Simulation summary

tetragonal ordered LiGa$_{0.5}$Al$_{0.5}$O$_2$ [I$\bar{4}$] was studied in DFT (PBEsol), where its lowest optical phonon at the zone centre (negative if imaginary) equals 246.1 cm⁻¹, its mean electronic relative permittivity equals 3.091, its mean lattice thermal conductivity at 300 K equals 21.69 W/(m K), its lattice thermal conductivity across the c axis at 300 K equals 18.69 W/(m K), its lattice thermal conductivity along the c axis at 300 K equals 27.69 W/(m K) and its mean lattice thermal conductivity at 300 K with a single isotope of each element equals 22.15 W/(m K).
tetragonal Zr$_2$TaIr [P4$_2$/mmc] (keeping the Ti$_2$TaIr lattice) was studied in DFT (LDA), where its density of states within about 0.2 eV of the Fermi level equals 0.721 states/eV per atom.
Within r2SCANh, monoclinic Ag$_2$ZnSiSSe$_3$ [Cm] is found to have a volume of 23.1 Å³/atom.
Within SevenNet-0+D3(BJ) (machine-learned potential), monoclinic ordered MgZr$_{1.5}$Ti$_{0.5}$O$_5$ [Cm] is found to have a highest zone-centre vibration of the computed cell of 712.2 cm⁻¹ and an energy of mixing from MgTi2O5 and MgZr2O5 in the Cmcm structure of 14.56 meV/atom.
tetragonal ordered Mg$_{0.25}$Cd$_{0.5}$Hg$_{0.25}$Se [I$\bar{4}$2m] was studied in DFT (LDA), where its electron effective mass equals 0.06 m_e.
Within DFT (PBEsol), hexagonal Ga$_3$P$_2$As [P6$_3$mc] (remark: without LO-TO splitting) is found to have a highest zone-center phonon of 378 cm-1.
rhombohedral ordered Cd$_{0.75}$Mg$_{0.25}$Se$_{0.25}$Te$_{0.75}$ [R3m] was studied in DFT (r2SCAN) (remark: doubtful), where its mean lattice thermal conductivity at 300 K equals 3.963 W/(m K), its lattice thermal conductivity across the c axis at 300 K equals 4.351 W/(m K), its lattice thermal conductivity along the c axis at 300 K equals 3.187 W/(m K) and its mean lattice thermal conductivity at 300 K with a single isotope of each element equals 4.026 W/(m K).
Within SevenNet-l3i5 (machine-learned potential), Mn2GeTe4 [I-42m] (remark: doubtful: it relaxed to a cell whose proportions differ from the given one's by over 8%) is found to have a formation energy of -0.08 eV/atom.
Within BEEF-vdW, FrBe2BO3F2 [R32] (+2% biaxial strain in the (0001) plane) is found to have an energy relative to the unstrained cell of 6.836 meV/atom and a mean in-plane stress, positive in tension of 3.797 GPa.
Within HSEsol, Pb7Si [P-43m] is found to have a calculated band gap of 0.00 eV.
Within hybrid DFT (HSE06), trigonal BaLuPd$_2$P$_2$ [P$\bar{3}$m1] is found to have a density of states within about 0.2 eV of the Fermi level of 0.179 states/eV per atom.
tetragonal RbHI$_2$ [I4/mcm] was studied in BEEF-vdW, where its calculated band gap equals 3.84 eV.
tetragonal In$_2$GaP$_3$ [I$\bar{4}$m2] (at 1 gigapascals) was studied in PET-OMat-S (machine-learned potential), where its volume equals 24.1 Å³/atom.
orthorhombic cadmium metatantalate [Imm2] was studied in N12, where its mean electronic relative permittivity equals 5.590 and its long-wavelength refractive index (mean over directions) equals 2.364.
trigonal Pb$_5$CdSe$_3$Te$_3$ [P3m1] was studied in DFT (r2SCAN), where its calculated band gap equals 0.85 eV.
orthorhombic CrPdFe$_2$Ni$_2$ [Imm2] was studied in PET-OMat-S (machine-learned potential) (remark: not the ground state), where its shear modulus (Hill average) equals 81.06 GPa, its Young's modulus (Hill average) equals 203.2 GPa, its highest zone-centre vibration of the computed cell equals 396.7 cm⁻¹, its Poisson's ratio (Hill average) equals 0.254, its longitudinal speed of sound in a polycrystal equals 5.332 km/s and its transverse speed of sound in a polycrystal equals 3.063 km/s.
Within DFT (r2SCAN), orthorhombic Ba$_2$Cd$_2$Au$_4$ZnAg [C222] is found to have a lowest optical phonon at the zone centre (negative if imaginary) of 25.26 cm⁻¹.
BaAl2Se4 [Cccm] was studied in DFT (PBEsol), where its calculated band gap equals 3.00 eV.
Within WC, cubic MgAgPdZn [F$\bar{4}$3m] is found to have a density of states within about 0.2 eV of the Fermi level of 0.323 states/eV per atom and a mean Fermi velocity of 11.03 10⁵ m/s.
Within r2SCAN+D3(BJ), trigonal ordered W$_{0.75}$Mo$_{0.25}$STe [P3m1] (-3% biaxial strain parallel to (0001)) is found to have a lattice constant a of 3.238 Å, a lattice constant c of 26.96 Å, a density of 8.720 g/cm³, a mean distance to the nearest neighbour of 2.526 Å, a shortest distance from S to its first shell of neighbours of 2.399 Å and a longest distance from S to its first shell of neighbours of 2.421 Å.
rhombohedral AISe [R$\bar{3}$m] was studied in DFT (r2SCAN), where its lattice constant a equals 3.963 Å, its lattice constant c equals 19.90 Å, its density equals 7.005 g/cm³ and its mean distance to the nearest neighbour equals 2.805 Å. In experiments on it, a = 3.947, c = 19.884 Å (α-NaFeO2 type, 300 K, high-pressure phase, metastable at 1 bar). In experiments on AgInSe2 (chalcopyrite, I-42d), the density is 5.81 g/cm³ (X-ray).
orthorhombic Sr$_2$CdO$_3$ [Imm2] (+1.6% biaxial strain parallel to (001)) was studied in DFT (PBEsol), where its lattice constant a equals 3.613 Å, its lattice constant b equals 14.96 Å, its lattice constant c equals 3.515 Å, its density equals 5.867 g/cm³, its mean distance to the nearest neighbour equals 2.389 Å and its shortest distance from Cd to its first shell of neighbours equals 2.388 Å.
triclinic AlPS$_3$Se [P1] was studied in mBJ (remark: doubtful), where its hole mass (harmonic mean over directions) equals 1.329 m_e.
Within DFT (PBEsol), B4P2AsSb [Amm2] (at 2.5 GPa) is found to have a volume of 13.3 Å³/atom.